Computed values

## TaSi2 (P6222), dissolved Sn, rich limits set by the pure elements or spontaneous vacancies, ignoring other compounds
optB86b-vdW on r²SCAN geometries results
remark: not checked against measurements
equilibrium Ea for interstitial diffusion from the ground-state site, Ta-rich: 6.67 eV
equilibrium Ea for interstitial diffusion from the ground-state site, Si-rich: 5.99 eV

## ZrC (Fm-3m, No. 225), germanium impurity atoms dissolved, chemical potentials bounded by the elemental phases or spontaneous vacancy formation, competing compounds not considered
optB86b-vdW on r²SCAN geometries results
remark: not checked against measurements
equilibrium Ea for interstitial diffusion from the ground-state site, Zr-rich: 7.15 eV
equilibrium Ea for interstitial diffusion from the ground-state site, C-rich: 5.97 eV

## NiSi2 (Fm-3m, No. 225), tungsten impurity atoms dissolved, chemical potentials bounded by the elemental phases or spontaneous vacancy formation, competing compounds not considered
RPBE on r²SCAN geometries results
remark: not checked against measurements
equilibrium Ea for interstitial diffusion from the ground-state site, Ni-rich: 4.96 eV
equilibrium Ea for interstitial diffusion from the ground-state site, Si-rich: 4.96 eV

## Ta4N5 (I4/m), dissolved Zr, rich limits set by the pure elements or spontaneous vacancies, ignoring other compounds
optB86b-vdW on r²SCAN geometries results
remark: not checked against measurements
equilibrium Ea for interstitial diffusion from the ground-state site, Ta-rich: 5.81 eV
equilibrium Ea for interstitial diffusion from the ground-state site, N-rich: 8.37 eV

## Ni3Si (Pm-3m, No. 221), niobium impurity atoms dissolved, chemical potentials bounded by the elemental phases or spontaneous vacancy formation, competing compounds not considered
optB86b-vdW on r²SCAN geometries results
remark: not checked against measurements; a lower, disordered structure isn't counted; this route is in doubt
equilibrium Ea for interstitial diffusion from the ground-state site, Ni-rich: 6.51 eV
equilibrium Ea for interstitial diffusion from the ground-state site, Si-rich: 5.09 eV

## TiN (Fm-3m, No. 225), indium impurity atoms dissolved, chemical potentials bounded by the elemental phases or spontaneous vacancy formation, competing compounds not considered
optB86b-vdW on r²SCAN geometries results
remark: not checked against measurements
equilibrium Ea for interstitial diffusion from the ground-state site, Ti-rich: 10.50 eV
equilibrium Ea for interstitial diffusion from the ground-state site, N-rich: 13.02 eV

## NbSi2 (P6222, No. 180), rhodium impurity atoms dissolved, chemical potentials bounded by the elemental phases or spontaneous vacancy formation, competing compounds not considered
RPBE on r²SCAN geometries results
remark: not checked against measurements
equilibrium Ea for interstitial diffusion from the ground-state site, Nb-rich: 3.29 eV
equilibrium Ea for interstitial diffusion from the ground-state site, Si-rich: 4.18 eV

## ZrN (Fm-3m, No. 225), osmium impurity atoms dissolved, chemical potentials bounded by the elemental phases or spontaneous vacancy formation, competing compounds not considered
PBEsol on r²SCAN geometries results
remark: not checked against measurements
equilibrium Ea for interstitial diffusion from the ground-state site, Zr-rich: 5.68 eV
equilibrium Ea for interstitial diffusion from the ground-state site, N-rich: 7.99 eV

## TaN (P-62m, No. 189), nickel impurity atoms dissolved, chemical potentials bounded by the elemental phases or spontaneous vacancy formation, competing compounds not considered
RPBE on r²SCAN geometries results
remark: not checked against measurements; may not be converged with the cell's size; this route is in doubt
equilibrium Ea for interstitial diffusion from the ground-state site, Ta-rich: 4.17 eV
equilibrium Ea for interstitial diffusion from the ground-state site, N-rich: 6.14 eV

## TiSi (Pnma, No. 62), magnesium impurity atoms dissolved, chemical potentials bounded by the elemental phases or spontaneous vacancy formation, competing compounds not considered
DFT-r2SCAN results
remark: not checked against measurements
equilibrium Ea for interstitial diffusion from the ground-state site, Ti-rich: 6.28 eV
equilibrium Ea for interstitial diffusion from the ground-state site, Si-rich: 6.56 eV

## HfC (Fm-3m, No. 225), titanium impurity atoms dissolved, chemical potentials bounded by the elemental phases or spontaneous vacancy formation, competing compounds not considered
PBEsol on r²SCAN geometries results
remark: not checked against measurements
equilibrium Ea for interstitial diffusion from the ground-state site, Hf-rich: 9.20 eV
equilibrium Ea for interstitial diffusion from the ground-state site, C-rich: 10.42 eV

## Ta2C (P-3m1, No. 164), lithium impurity atoms dissolved, chemical potentials bounded by the elemental phases or spontaneous vacancy formation, competing compounds not considered
optB86b-vdW on r²SCAN geometries results
remark: not checked against measurements
equilibrium Ea for interstitial diffusion from the ground-state site, Ta-rich: 3.07 eV
equilibrium Ea for interstitial diffusion from the ground-state site, C-rich: 4.07 eV